compound  space group  case  theory  remark  result
Ti2CrAg  P4/mmm  lattice fixed to that of Zr2CrAg  revTPSS  -  DOS within ~0.2 eV of E_F 1.042 states/eV per atom
Ru2FeAl  Fm-3m  +1.6% biaxial (110) strain at constant perpendicular cell length  HSE06  not the ground state  DOS within ~0.2 eV of E_F 0.583 states/eV per atom; spin polarization near the Fermi level 66.99 %; highest spin magnetic moment among all atomic sites 3.446 μ_B